DFT results

Ca3Mg8Zn3 in No. 71 / r²SCAN / real part of the relative permittivity at 633 nm -17 / imaginary part of the dielectric function at 633 nm 9.8
Y2ScAlO in No. 123 / r²SCAN / real part of the relative permittivity at 633 nm -0.69 / imaginary part of the dielectric function at 633 nm 28
LaMg2Zn2Sn2 in No. 166 / r²SCAN / real part of the relative permittivity at 633 nm 3.8 / imaginary part of the dielectric function at 633 nm 27
La3Ru2Cu4 in C2/m / r²SCAN / real part of the relative permittivity at 633 nm -1.2 / imaginary part of the dielectric function at 633 nm 28
Ni5RuGa6 in Cmmm / r²SCAN / real part of the relative permittivity at 633 nm -1.9 / imaginary part of the dielectric function at 633 nm 13
Ru4ZnSi3 in No. 123 / r²SCAN / real part of the relative permittivity at 633 nm 6.2 / imaginary part of the dielectric function at 633 nm 6.1
Zr3TaTe8 in No. 166 / r2SCAN+rVV10 / real part of the relative permittivity at 633 nm 1.8 / imaginary part of the dielectric function at 633 nm 5.0
Sc2Au3 in No. 139 / r²SCAN / real part of the relative permittivity at 633 nm 6.3 / imaginary part of the dielectric function at 633 nm 15
La2Ni2Pd5In in No. 127 / r²SCAN / real part of the relative permittivity at 633 nm -1.4 / imaginary part of the dielectric function at 633 nm 23
Au2Zn3 in No. 43 / r²SCAN / real part of the relative permittivity at 633 nm -17 / imaginary part of the dielectric function at 633 nm 28
Hf5Fe6Al in No. 71 / r²SCAN / real part of the relative permittivity at 633 nm 13 / imaginary part of the dielectric function at 633 nm 22
Zr2Au in C2/m / r²SCAN / real part of the relative permittivity at 633 nm -1.8 / imaginary part of the dielectric function at 633 nm 23
Mg2SnBi in No. 123 / r2SCAN+rVV10 / real part of the relative permittivity at 633 nm -13 / imaginary part of the dielectric function at 633 nm 5.6
BaNiCuGe in No. 160 / r²SCAN / real part of the relative permittivity at 633 nm -2.4 / imaginary part of the dielectric function at 633 nm 11
Lu5Pt3 in P63/mcm / r²SCAN / real part of the relative permittivity at 633 nm -5.3 / imaginary part of the dielectric function at 633 nm 20
Heusler ThAu2In / r²SCAN / real part of the relative permittivity at 633 nm -9.2 / imaginary part of the dielectric function at 633 nm 7.8